DFT results

tetragonal Au₇Ni (No. 139) by PBEsol → K_0 180 GPa
cubic LaAuO₃ (No. 221) by r²SCAN → density ρ 9.030 g/cc, ⟨d_NN⟩ 2.238 Å, length of lattice vector a 4.133 Å, average distance from the Au site to its 6 nearest neighbors 2.066 Å
hexagonal MgSnB₄ (No. 191) by PBEsol → enthalpy of formation 0.23 eV atom⁻¹
tetragonal LiAgGeN₂ (No. 115) by LDA (remark: without LO-TO splitting) → highest-frequency Γ mode without LO–TO splitting 713 cm^-1